Simulation summary

Within r2SCAN, MgNOTa [P6<sub>3</sub>mc, No. 186] is found to have a bulk modulus of 240 GPa.
LaCeNiCu$_{2}$(111) [Cmcm] was studied in PBEsol, where its surface energy equals 1.11 J/m2.
Within r2SCAN, the (110) surface of AlTaO4 [P-421m] is found to have an adsorption energy of whole CH4 in r2SCAN of -0.36 eV.
Within r2SCAN, H at an interstitial site (H<sub>i</sub>) in IrNbOsZn [F-43m, No. 216] is found to have a binding energy of one added H atom of -1.13 eV, a volume that one added H atom takes up of 3.9 Å³ and a change of the cell's net moment with one H atom added of 0.50 μB.
Within r2SCAN, the (1 1 2) surface plane of Al<sub>2</sub>LiMg [I4/mmm, No. 139] is found to have a surface energy of 0.70 J/m2.
Within r²SCAN+rVV10, B<sub>6</sub>Bi<sub>3</sub>Hf<sub>12</sub>HgPb<sub>4</sub>Tl<sub>2</sub> [P-6m2, No. 187] is found to have a mean surface energy of the equilibrium shape of 0.69 J/m², a share of the equilibrium shape on its main form of face of 72 %, a flatness of the equilibrium shape of 4.76 and an elongation of the equilibrium shape of 1.
Hg<sub>3</sub>Mg<sub>8</sub>ReTe<sub>12</sub> [P1, No. 1] was studied in r²SCAN+rVV10, where its largest atomic moment equals 3.05 μB, its magnetisation equals 0.00 T and its lead of parallel spins over the best other order equals -5 meV per magnetic atom.
Within r2SCAN, Al<sub>2</sub>O<sub>7</sub>Si<sub>2</sub> [C2/m, No. 12] is found to have an energy of formation of -3.08 eV/atom. When Al2O7Si2 (metakaolinite) is measured, the formation enthalpy is -792.7 kcal/mol (298 K).
Within r2SCAN, N<sub>17</sub>O<sub>7</sub>Zr<sub>16</sub> [P1, No. 1] is found to have a bulk modulus of 215 GPa.
Within r2SCAN, GePtSe [P2<sub>1</sub>3, No. 198] is found to have an electronic permittivity by r2SCAN of 20.11.
Within r2SCAN, tin ditelluride (SnTe<sub>2</sub>) [P-3m1, No. 164] is found to have a density of 6.03 g/cm³, an energy above competing phases of 48 meV/atom, a cohesive energy of 2.73 eV/atom and a states at Fermi level of 0.29 per eV per atom.
Within r²SCAN+rVV10, Cd<sub>2</sub>HgK<sub>2</sub>Te<sub>4</sub> [C2/c, No. 15] is found to have a net moment of 0.00 μB/atom.
Within HSE06, Lu<sub>2</sub>O<sub>12</sub>Si<sub>3</sub>Sr<sub>3</sub> [Ia-3d, No. 230] is found to have a theoretical band gap of 5.21 eV.
Within r2SCAN, B<sub>6</sub>Re<sub>5</sub> [P6<sub>3</sub>/mmc, No. 194] is found to have an energy of formation of -0.39 eV/atom.
GaNaPd<sub>2</sub>Se<sub>4</sub> [Pmmn, No. 59] was studied in HSE06, where its theoretical least direct gap equals 1.44 eV, its theoretical band gap with spin-orbit coupling equals 1.18 eV, its density equals 5.78 g/cm³ and its energy above competing phases equals 54 meV/atom.
dicopper trioxide (Cu<sub>2</sub>O<sub>3</sub>) [R-3c, No. 167] was studied in HSE06, where its theoretical band gap equals 2.11 eV.
Within r²SCAN+rVV10, Na<sub>2</sub>Se<sub>4</sub>TiZn [I-42m, No. 121] is found to have a bulk modulus of 34 GPa.
Within r2SCAN, half-Heusler AsIrTi is found to have a volume of 17.1 Å³/atom.
Within r2SCAN, CsNi2B2 [Pmm2] is found to have a surface energy of the lowest termination of the easiest face of 0.10 J/m².
Within r2SCAN, As<sub>4</sub>Ge<sub>3</sub>Nb<sub>6</sub>Ni<sub>16</sub> [R-3m, No. 166] is found to have a density of 9.14 g/cm³, an energy above competing phases of 44 meV/atom, a cohesive energy of 5.06 eV/atom and a states at Fermi level of 0.81 per eV per atom.
CoTeO3 [R-3] was studied in r²SCAN+U+rVV10, where its energy of formation equals -1.20 eV/atom.
Within r2SCAN, palmierite-type strontium orthophosphate is found to have a binding energy of a hydrogen-like donor of 54.3 meV, an orbital radius of a hydrogen-like donor of 9.5 Å and a static permittivity that screens a point charge of 15.0.
Within r²SCAN+rVV10, Li2W5S12 [P2] is found to have an energy of formation of -0.90 eV/atom.
Within r2SCAN, Al<sub>2</sub>N<sub>4</sub>SnZn [I-4, No. 82] is found to have an energy of formation of -0.85 eV/atom.
Within r2SCAN, CLiN<sub>3</sub>Ti<sub>3</sub> [Pmmm, No. 47] is found to have a density of 4.49 g/cm³, a cohesive energy of 6.12 eV/atom and a states at Fermi level of 0.073 per eV per atom.
The (0 1 0) surface plane of Cd<sub>3</sub>SeTe<sub>2</sub> [Cc, No. 9] was studied in HSE06, as a correction to r²SCAN+rVV10, where its ionisation energy by HSE06 equals 5.87 eV and its electron affinity by HSE06 equals 4.41 eV.
Na4HgTe2 [P4/mmm] was studied in r2SCAN, where its energy of formation equals -0.92 eV/atom.
The (1 0 3) surface plane of zinc silicon diarsenide (ZnSiAs<sub>2</sub>) [P-42c, No. 112] was studied in r2SCAN, where its surface energy equals 0.85 J/m2.
Within r²SCAN, without spin-orbit coupling, over all directions, Bi2SiO5 [Cmc21] is found to have a mean electron mass of 0.52 m_e.
tetragonal O<sub>3</sub>SnTi [P4mm, No. 99] was studied in r²SCAN+rVV10, where its volume equals 12.9 Å³/atom.
S<sub>7</sub>Ti<sub>6</sub> [Pmm2, No. 25] was studied in r²SCAN+rVV10, where its energy of formation equals -1.59 eV/atom.
AcRh [P63/mmc] was studied in r2SCAN, where its volume equals 27.2 Å³/atom.